Relaxed structures from a DFT study of interstitial H in amorphous In-Nb oxide (In:Nb = 5:1)

They can include metastable forms and reference structures, such as a clean host or a free molecule. Learned potentials proposed many of the starting structures, and made any amorphous part.

A periodic cell (HIn50Nb10O100, charge -1), relaxed in HSE06:
161
Lattice="12.793 0 0 0 12.793 0 0 0 12.793" pbc="T T T"
O 6.307 7.378 0.062
O 4.91 3.599 0.211
O 11.635 4.077 0.248
O 10.659 0.465 0.47
In 4.288 8.084 0.459
O 3.877 1.107 0.632
O 2.187 8.708 0.778
In 1.716 1.423 1.025
In 3.176 4.452 1.118
O 4.774 10.135 1.077
O 7.634 12.082 1.108
O 10.57 10.606 1.212
In 6.779 3.439 1.332
O 1.129 5.355 1.296
In 7.745 6.631 1.356
In 2.576 10.787 1.527
O 0.504 10.922 1.495
O 12.58 1.979 1.558
In 8.654 10.17 1.589
O 8.583 4.659 1.767
In 0.972 7.353 1.794
O 8.569 1.883 1.905
In 12.468 4.02 2.18
O 6.138 5.534 2.285
O 11.972 8.284 2.333
O 2.742 2.765 2.407
O 8.987 7.97 2.403
O 2.279 0.014 2.639
In 10.621 1.002 2.576
O 11.115 5.76 2.608
O 4.524 7.881 2.564
O 5.373 12.347 2.814
In 4.117 1.161 2.883
O 5.922 2.349 2.931
In 11.85 10.452 2.886
In 7.283 0.462 2.994
O 7.285 10.052 3.064
O 3.509 5.215 3.203
In 5.231 10.302 3.212
Nb 10.607 7.389 3.266
O 3.183 10.243 3.448
O 10.999 2.963 3.454
Nb 4.978 6.41 3.53
In 9.367 4.205 3.591
O 11.861 12.459 3.684
O 9.184 12.725 3.755
O 1.368 7.312 3.864
O 0.439 4.36 4.069
O 10.291 9.462 4.141
In 2.408 3.635 4.282
O 6.58 7.351 4.341
In 1.027 12.646 4.38
O 9.252 6.124 4.467
O 0.764 1.967 4.596
In 2.252 8.937 4.692
In 7.935 9.133 4.748
O 0.471 10.275 4.651
O 6.551 0.709 5.029
In 5.957 2.766 5.048
O 7.978 3.637 4.979
O 3.786 2.205 5.085
O 5.442 4.872 5.088
O 11.559 7.362 5.054
O 3.955 7.291 5.235
In 0.471 6.063 5.3
Nb 12.021 2.891 5.353
O 5.867 10.125 5.391
In 7.3 5.856 5.607
O 10.361 2.012 5.725
In 9.809 12.659 5.715
In 11.577 9.809 5.789
O 11.557 4.607 5.966
O 2.087 4.805 6.128
O 8.497 10.757 6.123
In 6.739 11.957 6.301
O 2.05 12.657 6.267
In 10.133 6.523 6.391
O 8.495 7.968 6.39
In 4.895 8.669 6.531
O 2.879 9.56 6.526
In 4.15 5.564 6.63
O 11.312 11.667 6.691
O 12.657 2.072 6.944
In 8.695 2.821 6.872
In 2.93 1.665 6.977
O 6.606 2.876 7.102
O 8.473 0.656 7.151
O 8.539 5.284 7.196
O 5.949 6.731 7.188
O 0.517 6.816 7.366
O 10.926 8.759 7.434
In 1.967 11.06 7.585
O 4.198 3.709 7.697
In 8.852 9.415 7.823
O 4.571 1.073 8.148
O 0.212 10.025 8.104
In 1.489 4.949 8.239
O 3.169 6.242 8.294
O 10.954 6.397 8.304
O 6.57 11.623 8.324
O 1.837 2.61 8.511
Nb 12.537 8.146 8.499
O 4.832 9.214 8.506
Nb 5.45 2.679 8.606
O 12.288 3.953 8.612
Nb 12.596 1.737 8.822
O 9.534 3.285 8.772
In 7.229 6.157 8.78
In 11.536 11.603 8.817
O 10.986 0.923 8.878
O 9.413 10.97 9.017
In 8.122 0.065 9.109
Nb 10.708 4.762 9.143
O 0.667 12.777 9.163
O 2.911 11.335 9.429
In 3.873 7.68 9.484
O 8.248 8.134 9.518
In 4.984 11.128 9.508
O 7.028 1.804 9.59
O 6.336 4.374 9.552
O 1.444 8.136 9.606
O 8.904 5.505 10.031
O 11.703 8.117 10.09
O 1.641 4.939 10.331
O 5.713 6.861 10.252
In 8.03 3.425 10.435
O 4.486 2.818 10.511
O 12.75 2.427 10.611
In 2.286 2.963 10.566
O 11.288 5.32 10.836
In 9.925 7.261 10.818
O 11.248 11.487 10.887
O 2.871 0.971 10.952
Nb 1.967 12.183 10.994
In 6.875 8.42 11.141
O 5.652 10.019 11.064
In 9.392 10.648 11.136
O 8.366 12.449 11.112
O 3.31 8.438 11.317
O 5.334 12.666 11.265
O 0.796 10.301 11.406
Nb 1.415 8.582 11.473
H 10.056 8.996 11.536
In 5.502 5.272 11.699
O 9.557 2.683 11.786
Nb 4.899 1.574 11.96
In 0.412 5.111 11.983
O 0.642 0.279 12.231
O 7.392 4.461 12.246
In 11.717 2.018 12.338
O 0.398 7.25 12.294
O 2.897 11.493 12.345
O 7.905 9.806 12.447
O 6.641 1.757 12.632
O 1.84 3.264 12.589
In 9.642 4.625 12.698
O 3.825 6.066 12.729
O 9.309 6.646 12.682
In 6.113 11.249 12.681
In 8.6 0.897 12.775
In 12.047 11.524 12.763

A periodic cell (HIn50Nb10O100, charge -1), relaxed in r2SCAN:
161
Lattice="12.793 0 0 0 12.793 0 0 0 12.793" pbc="T T T"
In 5.826 11.514 0.047
O 9.408 6.63 0.052
O 4.909 3.583 0.168
O 11.657 4.023 0.282
O 7.913 11.643 0.338
In 4.316 7.982 0.425
O 10.662 0.411 0.469
O 3.841 1.109 0.583
O 2.217 8.684 0.811
In 1.713 1.37 1.031
O 4.757 10.022 1
In 3.173 4.426 1.097
H 7.222 8.712 1.206
In 6.779 3.422 1.31
O 1.144 5.342 1.313
In 8.622 9.849 1.325
O 10.532 10.535 1.293
In 7.719 6.724 1.374
O 0.49 10.938 1.542
O 12.583 1.898 1.595
In 2.572 10.745 1.581
O 8.509 1.755 1.85
O 8.543 4.641 1.802
In 1.015 7.325 1.856
In 12.5 3.966 2.189
O 6.084 5.533 2.164
O 5.568 12.302 2.199
O 2.78 2.727 2.377
O 12.014 8.262 2.354
O 4.551 7.924 2.542
In 10.686 0.952 2.567
O 11.141 5.683 2.626
O 9.03 7.933 2.679
O 2.365 12.771 2.66
In 4.21 1.096 2.798
O 5.909 2.349 2.908
In 11.833 10.433 2.942
In 7.337 0.372 3.02
In 5.382 10.168 3.1
O 7.474 10.463 3.079
O 3.503 5.223 3.178
Nb 10.708 7.323 3.343
O 11.025 2.912 3.469
Nb 5.008 6.4 3.49
O 3.338 10.299 3.484
In 9.398 4.173 3.593
O 9.219 0.038 3.81
O 11.859 12.439 3.796
O 1.432 7.347 3.912
O 0.471 4.359 4.06
In 2.432 3.607 4.248
O 6.65 7.368 4.17
O 10.423 9.476 4.268
In 1.075 12.601 4.413
O 0.833 1.946 4.57
O 9.341 6.03 4.552
In 8.145 9.205 4.593
In 2.395 8.959 4.737
O 0.596 10.297 4.687
O 6.206 0.551 4.826
O 7.961 3.551 4.916
In 5.932 2.765 5.019
O 5.488 4.927 5.042
O 3.795 2.218 5.09
O 11.637 7.331 5.105
O 4.009 7.362 5.216
In 0.539 6.057 5.329
O 5.925 10.066 5.306
Nb 12.072 2.884 5.361
In 7.35 5.969 5.564
In 9.919 12.656 5.732
O 10.415 2.046 5.804
In 11.738 9.805 5.901
O 11.652 4.597 6.014
O 2.109 4.8 6.115
O 8.548 10.786 6.081
In 6.737 11.915 6.174
O 8.494 7.952 6.268
O 2.07 12.626 6.301
In 10.178 6.539 6.457
In 4.155 5.615 6.587
In 4.982 8.715 6.586
O 2.947 9.563 6.633
In 8.685 2.912 6.836
O 11.378 11.665 6.778
O 8.378 0.715 6.923
In 2.856 1.691 6.944
O 12.764 1.987 6.92
O 6.564 2.848 7.057
O 5.966 6.769 7.133
O 8.541 5.249 7.181
O 0.474 6.79 7.432
O 10.88 8.691 7.431
O 4.165 3.789 7.664
In 1.943 11.06 7.663
In 8.812 9.398 7.762
O 0.182 9.929 8.102
O 4.466 1.105 8.171
In 1.476 4.932 8.232
O 3.114 6.305 8.226
O 6.514 11.71 8.211
O 10.958 6.376 8.387
O 1.817 2.65 8.512
Nb 5.383 2.7 8.574
O 12.209 3.862 8.624
Nb 12.444 8.078 8.61
O 4.949 9.237 8.616
In 7.226 6.135 8.745
O 10.946 0.888 8.818
Nb 12.574 1.684 8.798
O 9.462 3.254 8.807
In 8.092 0.183 8.886
O 9.289 11.01 8.947
In 11.451 11.53 8.915
Nb 10.672 4.737 9.234
O 0.641 12.675 9.188
O 8.201 8.037 9.325
In 3.796 7.712 9.451
O 2.939 11.27 9.504
O 6.909 1.825 9.568
O 6.323 4.389 9.56
In 5.061 11.174 9.555
O 1.346 8.062 9.717
O 8.885 5.507 10.11
O 5.637 6.873 10.133
O 11.472 8.22 10.167
O 1.599 4.973 10.329
In 8.011 3.373 10.448
O 4.404 2.907 10.483
O 12.767 2.358 10.604
In 2.208 2.981 10.572
O 8.656 0.124 10.817
O 2.821 0.99 10.95
O 11.301 5.298 10.902
In 9.761 7.347 10.932
O 11.076 11.223 10.939
In 6.833 8.406 10.992
O 6.303 10.352 11.049
Nb 1.961 12.167 11.024
In 9.003 10.935 11.101
O 5.226 12.704 11.182
O 3.384 8.567 11.302
O 0.775 10.307 11.447
In 5.507 5.272 11.626
Nb 1.452 8.604 11.566
O 9.604 2.703 11.801
O 8.764 9.051 11.848
Nb 4.845 1.65 11.907
In 0.398 5.134 12.018
O 0.582 0.213 12.231
O 7.4 4.389 12.24
In 11.727 1.977 12.338
O 0.382 7.28 12.341
O 2.924 11.508 12.414
O 6.592 1.652 12.641
O 1.79 3.243 12.608
O 3.732 6.029 12.637
O 6.268 7.18 12.637
In 8.621 0.906 12.711
In 9.65 4.611 12.74
In 11.961 11.419 12.771

A periodic cell (HIn50Nb10O100, charge -1), relaxed in HSE06:
161
Lattice="12.793 0 0 0 12.793 0 0 0 12.793" pbc="T T T"
In 5.862 11.499 0.044
O 9.43 6.606 0.061
O 4.931 3.602 0.154
O 11.672 4.031 0.278
O 7.945 11.61 0.291
In 4.326 7.997 0.391
O 10.693 0.413 0.471
O 3.865 1.135 0.486
O 2.226 8.646 0.786
In 1.727 1.393 0.995
O 4.765 10.041 0.989
In 3.185 4.437 1.052
H 7.28 8.711 1.185
In 6.743 3.482 1.328
O 1.154 5.346 1.294
In 8.65 9.848 1.325
O 10.545 10.533 1.329
In 7.756 6.719 1.373
In 2.572 10.73 1.513
O 0.497 10.856 1.53
O 12.609 1.922 1.586
O 8.574 4.561 1.837
O 8.591 1.642 1.901
In 1.035 7.315 1.862
In 12.509 3.964 2.193
O 6.15 5.554 2.165
O 5.64 12.315 2.185
O 2.834 2.722 2.339
O 12.016 8.205 2.372
O 4.598 7.916 2.488
In 10.684 0.914 2.592
In 4.263 1.101 2.635
O 11.129 5.634 2.639
O 2.414 12.775 2.587
O 9.066 7.887 2.706
O 5.933 2.347 2.911
In 11.856 10.391 2.958
In 7.38 0.381 3.098
O 3.583 5.227 3.125
In 5.383 10.182 3.09
O 7.483 10.445 3.071
Nb 10.73 7.261 3.354
O 3.328 10.271 3.417
O 11.057 2.87 3.527
Nb 5.048 6.438 3.469
In 9.389 4.096 3.643
O 11.943 12.425 3.701
O 9.255 0.015 3.914
O 1.443 7.329 3.919
O 0.54 4.324 4.032
O 6.669 7.393 4.138
In 2.505 3.637 4.2
O 10.459 9.447 4.313
In 1.126 12.583 4.338
O 0.935 1.917 4.621
O 9.343 5.952 4.592
In 8.207 9.259 4.591
In 2.382 8.966 4.697
O 0.58 10.274 4.677
O 6.227 0.562 4.86
O 7.982 3.384 4.939
In 5.914 2.752 5.04
O 5.559 4.948 5.033
O 11.64 7.213 5.094
O 4.072 7.386 5.139
O 3.788 2.329 5.194
In 0.576 6.002 5.341
O 5.876 10.107 5.283
Nb 12.121 2.803 5.378
In 7.365 6.055 5.571
O 10.456 2.038 5.904
In 11.759 9.833 5.945
In 9.843 12.698 5.868
O 11.841 4.471 6.052
O 2.231 4.854 6.072
O 8.48 10.802 6.135
O 8.496 7.99 6.238
In 6.664 11.899 6.2
O 2.054 12.543 6.254
In 4.235 5.68 6.536
In 10.156 6.594 6.474
In 4.954 8.741 6.555
O 2.956 9.579 6.566
O 11.293 11.638 6.834
In 2.599 1.677 6.856
O 0.053 1.823 6.918
In 8.636 2.924 6.884
O 8.308 0.767 7.017
O 6.468 2.961 7.115
O 6.003 6.82 7.125
O 8.532 5.287 7.186
O 10.871 8.622 7.399
O 0.5 6.718 7.451
In 1.925 11.01 7.646
In 8.837 9.394 7.778
O 4.087 4.123 7.977
O 3.145 6.632 8.032
O 0.181 9.834 7.992
O 4.291 1.347 8.066
In 1.813 5.011 8.222
O 6.351 11.862 8.221
O 10.99 6.283 8.345
O 1.739 2.765 8.475
Nb 5.27 2.816 8.58
Nb 12.456 8.004 8.581
O 4.983 9.288 8.564
O 11.856 3.575 8.651
O 10.903 0.875 8.842
Nb 12.486 1.708 8.797
In 7.22 6.142 8.758
O 9.24 3.267 8.873
In 7.916 0.252 8.954
O 9.23 11.02 8.964
In 11.418 11.551 8.96
O 0.582 12.595 9.229
Nb 10.547 4.726 9.261
O 8.201 8.041 9.31
In 3.876 7.782 9.451
O 2.917 11.246 9.473
In 5.016 11.144 9.589
O 6.68 1.85 9.698
O 6.318 4.445 9.655
O 1.295 8.052 9.719
O 8.879 5.555 10.134
O 5.661 6.923 10.14
O 11.447 8.167 10.103
O 1.593 4.965 10.287
In 2.165 2.95 10.546
O 4.345 2.921 10.513
In 7.917 3.333 10.533
O 0.023 2.273 10.626
O 8.61 0.155 10.822
O 2.802 0.954 10.867
O 11.31 5.23 10.862
In 9.776 7.358 10.955
In 6.881 8.415 11.001
O 6.278 10.332 11.048
O 11.052 11.213 10.972
Nb 1.92 12.173 10.982
In 8.993 10.96 11.094
O 5.239 12.69 11.207
O 3.368 8.571 11.278
O 0.746 10.265 11.443
Nb 1.441 8.591 11.548
In 5.534 5.311 11.633
Nb 4.913 1.659 11.846
O 9.585 2.701 11.835
O 8.79 9.059 11.825
In 0.403 5.135 11.993
O 0.606 0.187 12.263
O 7.417 4.437 12.284
O 0.383 7.266 12.309
O 2.891 11.479 12.345
In 11.738 1.987 12.351
O 6.628 1.703 12.644
O 1.797 3.265 12.582
O 3.768 6.042 12.616
O 6.294 7.215 12.642
In 8.644 0.895 12.739
In 9.657 4.588 12.781
In 11.969 11.412 12.792

A periodic cell (HIn50Nb10O100, charge -1), relaxed in r2SCAN:
161
Lattice="12.793 0 0 0 12.793 0 0 0 12.793" pbc="T T T"
In 5.865 11.378 0.103
O 4.842 3.434 0.166
O 11.603 4.124 0.256
In 4.312 7.949 0.324
O 10.619 0.504 0.417
O 6.483 7.742 0.353
O 7.926 11.648 0.414
O 3.822 0.989 0.617
O 1.983 8.724 0.711
H 12.184 8.87 0.801
In 1.668 1.302 1.014
In 3.178 4.359 1.085
O 4.717 9.955 1.131
In 6.754 3.481 1.223
O 1.218 5.352 1.322
In 8.784 9.928 1.337
O 12.555 1.923 1.544
O 10.566 10.861 1.531
In 2.558 10.706 1.598
O 0.519 11.095 1.616
O 8.466 4.892 1.689
O 8.456 1.959 1.814
In 7.424 6.76 1.937
In 12.478 4.001 2.138
In 1.416 7.257 2.087
O 5.764 5.385 2.192
O 9.213 7.938 2.187
O 3.764 7.487 2.336
O 5.62 12.299 2.29
O 2.716 2.673 2.353
O 12.196 8.237 2.395
In 10.698 0.927 2.518
O 11.12 5.705 2.615
O 2.382 12.733 2.73
In 4.17 1.102 2.818
O 5.872 2.38 2.869
O 7.385 9.993 2.874
In 7.308 0.631 3.016
In 11.917 10.488 3.03
In 5.353 10.342 3.215
O 3.298 5.055 3.312
Nb 10.747 7.375 3.265
O 10.956 2.947 3.371
In 9.361 4.27 3.461
Nb 4.669 6.313 3.496
O 3.31 10.18 3.5
O 9.153 0.008 3.706
O 6.54 7.277 3.83
O 11.805 12.502 3.915
O 0.383 4.352 4.054
O 1.435 7.33 4.138
O 10.38 9.436 4.231
In 2.296 3.469 4.287
O 9.215 6.204 4.402
O 0.773 1.94 4.547
In 1.063 12.625 4.453
In 8.182 9.416 4.652
O 0.546 10.308 4.727
O 6.213 0.629 4.849
O 7.907 3.695 4.819
In 2.339 8.998 4.876
O 3.78 2.158 5.046
In 5.876 2.838 4.974
O 5.377 4.949 5.05
O 11.584 7.296 5.065
O 4.082 7.405 5.173
Nb 11.957 2.88 5.29
O 5.956 10.154 5.332
In 0.443 5.987 5.406
In 7.244 6.054 5.479
O 10.268 2.068 5.633
In 9.932 12.701 5.655
O 11.522 4.558 5.972
In 11.679 9.84 5.962
O 2.074 4.748 6.147
O 8.563 10.899 6.091
O 8.296 8.054 6.212
In 6.747 12.067 6.269
O 2.1 12.6 6.287
In 10.048 6.69 6.404
In 4.996 8.756 6.636
In 8.656 2.998 6.744
In 4.136 5.572 6.657
O 2.983 9.622 6.704
O 12.549 1.894 6.83
O 11.32 11.695 6.795
O 8.374 0.76 6.889
In 2.926 1.631 6.946
O 6.546 2.917 6.987
O 8.486 5.364 7.1
O 5.925 6.78 7.124
O 0.52 6.743 7.428
O 10.748 8.658 7.373
O 4.094 3.687 7.661
In 8.724 9.434 7.814
In 1.904 11.112 7.75
O 0.135 9.863 7.975
O 4.581 1.036 8.103
In 1.477 4.896 8.236
O 3.165 6.299 8.294
O 10.991 6.376 8.272
O 6.661 11.67 8.277
O 1.755 2.47 8.451
Nb 5.428 2.653 8.531
O 12.204 3.774 8.531
Nb 12.431 8.034 8.599
Nb 12.495 1.712 8.728
O 9.481 3.223 8.66
O 4.975 9.188 8.671
In 7.251 6.201 8.762
In 8.309 0.237 8.87
O 10.89 0.839 8.878
O 9.329 11.006 8.981
In 11.491 11.511 8.964
O 0.64 12.608 9.066
Nb 10.655 4.779 9.155
O 8.038 8.099 9.276
O 6.292 4.424 9.431
O 6.974 1.839 9.479
O 3.082 11.312 9.48
In 3.84 7.684 9.571
In 5.211 11.088 9.615
O 1.28 8.03 9.692
O 8.93 5.358 10.09
O 11.449 8.262 10.117
O 1.739 4.815 10.275
In 8.041 3.398 10.36
O 5.694 6.873 10.417
In 2.199 2.805 10.507
O 4.47 2.895 10.477
O 12.752 2.279 10.59
O 11.495 5.135 10.726
O 8.562 0.107 10.855
O 2.927 0.924 10.952
O 11.017 11.288 10.982
Nb 2.019 12.036 11.025
O 6.501 10.233 11.121
O 0.84 10.397 11.064
In 8.95 10.913 11.112
In 7.135 8.252 11.194
O 5.284 12.577 11.256
In 5.336 4.962 11.394
O 3.201 8.485 11.352
Nb 1.195 8.601 11.589
O 9.533 2.845 11.818
Nb 4.801 1.54 11.925
In 0.499 4.955 11.957
In 10.683 7.562 11.952
O 7.285 4.451 12.146
O 0.311 7.015 12.073
O 8.975 9.056 12.122
O 0.672 0.141 12.223
In 11.608 2.107 12.298
O 2.974 11.381 12.411
In 9.587 4.979 12.495
O 6.561 1.616 12.635
O 1.79 3.203 12.568
O 3.859 5.932 12.585
In 8.592 0.978 12.7
O 12.07 9.149 12.662
In 11.973 11.416 12.773

A periodic cell (HIn50Nb10O100, charge -1), relaxed in HSE06:
161
Lattice="12.793 0 0 0 12.793 0 0 0 12.793" pbc="T T T"
In 5.909 11.379 0.088
O 4.853 3.418 0.181
O 11.631 4.105 0.252
O 6.515 7.725 0.338
In 4.343 7.938 0.318
O 7.973 11.622 0.34
O 10.596 0.551 0.462
O 3.824 0.989 0.531
O 1.995 8.657 0.721
H 12.148 8.792 0.807
In 1.669 1.283 0.983
In 3.179 4.337 1.068
O 4.76 9.96 1.092
In 6.73 3.476 1.252
O 1.233 5.331 1.333
In 8.826 9.913 1.313
O 12.574 1.921 1.533
In 2.574 10.67 1.531
O 10.591 10.862 1.532
O 0.539 11.036 1.605
O 8.493 4.868 1.736
O 8.348 1.996 1.802
In 7.465 6.745 1.916
In 1.434 7.216 2.112
In 12.487 3.976 2.15
O 5.815 5.378 2.176
O 9.242 7.924 2.216
O 2.748 2.639 2.322
O 3.811 7.461 2.317
O 5.704 12.31 2.266
O 12.198 8.182 2.406
In 10.797 0.878 2.55
O 11.126 5.67 2.606
In 4.208 1.068 2.66
O 2.426 12.71 2.67
O 5.814 2.383 2.911
O 7.442 10.018 2.863
In 11.943 10.435 3.018
In 7.334 0.708 3.107
In 5.393 10.352 3.178
O 3.381 5.022 3.295
Nb 10.773 7.313 3.263
O 10.965 2.902 3.42
O 3.35 10.153 3.429
In 9.322 4.169 3.507
Nb 4.717 6.304 3.457
O 9.198 0.106 3.775
O 6.556 7.286 3.769
O 11.864 12.437 3.888
O 0.45 4.333 4.038
In 2.334 3.452 4.244
O 1.458 7.319 4.158
O 10.438 9.421 4.257
O 0.783 1.896 4.414
O 9.197 6.102 4.413
In 1.108 12.588 4.389
In 8.273 9.485 4.63
O 0.57 10.272 4.691
O 7.951 3.38 4.819
In 2.365 9.014 4.829
O 6.188 0.626 4.873
In 5.819 2.817 5.016
O 5.48 4.973 5.044
O 11.585 7.201 5.041
O 4.15 7.414 5.114
O 3.714 2.254 5.22
Nb 12.041 2.828 5.296
O 5.962 10.174 5.296
In 0.485 5.947 5.439
In 7.251 6.199 5.481
O 10.42 2.023 5.821
In 9.912 12.715 5.752
O 11.641 4.499 5.941
In 11.742 9.834 5.979
O 2.18 4.811 6.129
O 8.545 10.923 6.116
O 8.34 8.09 6.152
In 6.717 12.038 6.248
O 2.045 12.511 6.269
In 10.047 6.669 6.379
In 4.198 5.671 6.579
In 4.984 8.799 6.607
O 3.027 9.657 6.633
O 0.112 1.928 6.781
In 8.605 2.956 6.779
O 11.289 11.643 6.84
O 8.332 0.777 6.948
In 2.63 1.593 6.929
O 6.439 2.976 7.039
O 8.451 5.384 7.077
O 5.956 6.857 7.104
O 10.756 8.615 7.337
O 0.494 6.609 7.501
In 8.809 9.409 7.825
O 0.21 9.666 7.824
In 1.885 11.032 7.771
O 4.026 4.049 7.965
O 4.347 1.282 8.081
O 3.218 6.648 8.115
In 1.844 5.036 8.256
O 10.915 6.337 8.254
O 6.47 11.839 8.255
O 1.699 2.592 8.514
Nb 5.3 2.782 8.539
O 11.786 3.646 8.452
Nb 12.421 7.962 8.591
O 5.046 9.232 8.631
Nb 12.431 1.975 8.688
O 9.236 3.264 8.737
O 10.981 0.893 8.794
In 7.204 6.221 8.751
In 8.06 0.286 8.921
O 9.239 11.045 8.986
In 11.441 11.633 9.002
Nb 10.421 4.853 9.224
O 8.023 8.102 9.245
O 0.697 12.315 9.166
O 6.286 4.471 9.51
O 3.096 11.229 9.498
O 6.744 1.87 9.592
In 3.941 7.771 9.583
In 5.187 11.069 9.644
O 1.209 8.006 9.73
O 8.835 5.45 10.13
O 11.384 8.218 10.063
O 1.745 4.835 10.273
In 7.933 3.376 10.448
O 5.709 6.913 10.442
In 2.194 2.806 10.537
O 4.408 2.933 10.529
O 12.777 2.28 10.586
O 11.47 5.066 10.66
O 8.615 0.192 10.836
O 2.914 0.89 10.895
O 10.989 11.297 11.001
Nb 1.983 12.04 10.961
O 6.529 10.237 11.1
In 8.933 10.962 11.112
In 7.181 8.265 11.188
O 0.832 10.332 11.185
O 5.285 12.555 11.261
In 5.353 4.995 11.445
O 3.2 8.448 11.355
Nb 1.203 8.557 11.607
O 9.516 2.883 11.837
Nb 4.829 1.537 11.866
In 0.484 4.954 11.942
In 10.676 7.54 11.916
O 0.275 6.987 12.073
O 8.994 9.063 12.106
O 0.653 0.133 12.218
O 7.278 4.471 12.205
In 11.617 2.093 12.293
O 2.923 11.373 12.364
O 6.56 1.621 12.575
O 1.776 3.212 12.564
In 9.604 4.955 12.596
O 3.882 5.926 12.605
In 8.594 0.995 12.723
O 12.035 9.084 12.677
In 12.015 11.345 12.756

A periodic cell (In50Nb10O100), relaxed in r2SCAN:
160
Lattice="12.793 0 0 0 12.793 0 0 0 12.793" pbc="T T T"
In 6.014 11.441 0.047
In 11.92 11.534 0.042
O 11.54 4.121 0.129
O 4.783 3.192 0.228
O 6.542 7.727 0.295
In 4.316 7.979 0.287
O 8.062 11.457 0.369
O 10.591 0.498 0.562
O 3.685 0.687 0.577
O 2.207 8.735 0.771
O 4.669 10.107 0.893
In 1.648 1.272 1.03
In 3.147 4.303 1.065
O 1.161 5.282 1.232
In 6.624 3.376 1.345
In 8.848 9.733 1.309
In 2.555 10.765 1.489
O 10.562 10.775 1.486
O 12.553 1.928 1.565
O 0.521 11.296 1.647
O 8.498 4.877 1.684
In 1.014 7.315 1.7
O 8.302 1.97 1.778
In 7.345 6.727 1.945
In 12.445 3.999 2.081
O 9.181 7.772 2.094
O 5.831 5.234 2.219
O 12.032 8.3 2.272
O 5.709 12.206 2.312
O 2.764 2.605 2.359
O 4.465 7.749 2.394
O 11.195 5.715 2.474
In 10.743 0.89 2.631
In 4.186 0.953 2.743
O 7.393 9.768 2.801
O 2.368 12.727 2.777
In 11.936 10.406 2.941
O 5.78 2.287 2.967
In 5.361 10.12 3.026
In 7.282 0.612 3.096
O 3.26 5.114 3.155
Nb 10.715 7.315 3.216
O 10.932 2.941 3.356
O 3.343 10.218 3.377
In 9.292 4.17 3.479
Nb 4.689 6.272 3.487
O 9.141 0.084 3.779
O 1.425 7.292 3.804
O 6.624 7.142 3.905
O 0.379 4.309 4.02
O 11.751 12.405 4.002
In 2.299 3.447 4.242
O 10.341 9.375 4.161
O 9.265 6.101 4.361
In 1.032 12.565 4.436
O 0.726 1.899 4.611
In 2.356 8.916 4.609
O 0.574 10.266 4.597
In 8.158 9.331 4.664
O 7.852 3.622 4.841
O 6.169 0.588 4.915
O 5.315 4.874 5.044
O 11.62 7.241 4.959
In 5.782 2.753 5.067
O 4.03 7.298 5.103
O 3.676 2.216 5.223
O 6.021 10.04 5.237
Nb 11.949 2.93 5.308
In 0.514 6.026 5.269
In 7.236 5.903 5.455
O 10.288 2.072 5.686
In 9.924 12.682 5.744
In 11.703 9.877 5.849
O 11.469 4.621 5.925
O 2.06 4.772 6.106
O 8.599 10.861 6.075
O 8.328 7.962 6.226
In 6.743 11.936 6.207
In 10.1 6.558 6.323
O 1.944 12.532 6.343
O 3.113 9.561 6.398
In 5.028 8.695 6.544
In 4.053 5.586 6.61
In 8.646 2.986 6.812
O 12.575 2.168 6.947
O 11.352 11.659 6.9
O 8.375 0.759 6.958
In 2.699 1.574 6.989
O 6.518 2.932 7.042
O 8.408 5.295 7.077
O 5.85 6.752 7.072
O 10.808 8.604 7.172
O 0.33 6.636 7.391
O 0.372 9.627 7.562
In 2.089 10.861 7.585
In 8.89 9.282 7.826
O 4.122 3.942 7.927
O 4.438 1.168 8.062
O 3.002 6.51 8.144
O 6.494 11.666 8.211
In 1.471 4.964 8.25
O 10.685 6.441 8.338
O 1.718 2.628 8.51
Nb 12.449 8.099 8.475
Nb 5.359 2.69 8.554
O 4.903 9.135 8.602
O 9.502 3.479 8.736
O 12.198 4.046 8.73
In 7.127 6.178 8.65
Nb 12.402 1.898 8.827
In 8.081 0.122 8.893
O 10.844 0.957 8.89
O 9.26 10.956 8.966
In 11.399 11.598 9.037
O 0.543 0.121 9.223
O 8.076 7.932 9.25
O 3.091 11.469 9.28
Nb 10.681 4.974 9.384
O 6.881 1.795 9.524
O 6.453 4.4 9.499
In 3.937 7.551 9.563
In 5.165 10.959 9.61
O 11.188 8.71 9.73
O 1 8.029 9.842
O 0.771 10.522 10.195
O 1.797 4.92 10.322
In 8.081 3.267 10.351
O 5.733 6.777 10.413
In 2.236 2.889 10.549
O 4.491 2.891 10.542
O 12.677 2.516 10.643
O 9.141 5.191 10.698
Nb 1.747 12.159 10.686
O 11.564 5.923 10.828
O 8.383 0.004 10.873
O 2.902 0.904 10.875
O 6.694 10.157 11.042
O 10.922 11.484 11.034
In 8.921 10.816 11.1
In 7.25 8.139 11.169
O 5.097 12.374 11.195
O 3.296 8.491 11.251
In 5.38 4.842 11.431
Nb 1.359 9.084 11.511
In 11.21 7.973 11.647
O 9.538 2.551 11.797
Nb 4.707 1.379 11.926
In 0.488 5.167 11.921
O 0.584 0.234 12.128
O 9.244 8.831 12.071
O 2.276 10.907 12.083
O 7.222 4.11 12.229
In 11.659 2.002 12.335
O 0.432 7.265 12.322
O 12.492 9.539 12.344
O 1.798 3.139 12.581
O 3.974 5.87 12.645
In 8.563 0.844 12.737
O 6.391 1.137 12.738
In 9.448 4.5 12.666
